Calculated properties

L21 MnFe2Ga (Fm-3m)
functional: DFT-r2SCAN
remark: not the ground state
density of states within about 0.2 eV of the Fermi level: 0.831 states/eV per atom
mean Fermi velocity: 2.804 10⁵ m/s
spin polarisation near the Fermi level: -41.59 %
largest spin moment on one atom: 2.740 μB

monoclinic MgAgAl4 (C2/m), (001) biaxial strain, ε = +1.6%
functional: DFT-PBEsol
density of states within about 0.2 eV of the Fermi level: 0.376 states/eV per atom
mean in-plane stress, positive in tension: 1.323 GPa

orthorhombic Y2Si3Al3 (Pmmm)
functional: DFT-PBEsol
density of states within about 0.2 eV of the Fermi level: 0.412 states/eV per atom

hcp Rh (P63/mmc)
functional: LDA+SOC
density of states within about 0.2 eV of the Fermi level: 1.647 states/eV per atom
mean Fermi velocity: 3.963 10⁵ m/s

MoN (P63/mmc), -2.4% biaxial strain in the (10-10) plane
functional: DFT-PBEsol
density of states within about 0.2 eV of the Fermi level: 0.371 states/eV per atom
energy relative to the unstrained cell: 29.56 meV/atom
mean in-plane stress, positive in tension: -20.48 GPa

hexagonal Ta4Nb3 (P6/mmm), (0001) biaxial strain, ε = -1.2%
functional: DFT-HSE06
density of states within about 0.2 eV of the Fermi level: 0.709 states/eV per atom
mean in-plane stress, positive in tension: -3.521 GPa

tetragonal LaRuSn (P4/nmm)
functional: rev-vdW-DF2
density of states within about 0.2 eV of the Fermi level: 0.990 states/eV per atom

PdSb2 (Pnnm)
functional: optB88-vdW
density of states within about 0.2 eV of the Fermi level: 0.429 states/eV per atom

tetragonal Ni2AuCd (P4/mmm), under uniaxial strain of -1% in the [100] direction
functional: HSEsol+SOC
density of states within about 0.2 eV of the Fermi level: 0.363 states/eV per atom
mean Fermi velocity: 6.079 10⁵ m/s

Hf2GeN (P63/mmc), -1.2% biaxial strain in the (0001) plane
functional: r2SCAN-L
density of states within about 0.2 eV of the Fermi level: 0.345 states/eV per atom
energy relative to the unstrained cell: 2.926 meV/atom
mean in-plane stress, positive in tension: -2.359 GPa

monoclinic Ti2TaWC4 (P2/m)
functional: optB88-vdW
density of states within about 0.2 eV of the Fermi level: 0.359 states/eV per atom

orthorhombic BaCaCdAg (Amm2)
functional: r2SCAN+SOC
density of states within about 0.2 eV of the Fermi level: 0.740 states/eV per atom
mean Fermi velocity: 4.056 10⁵ m/s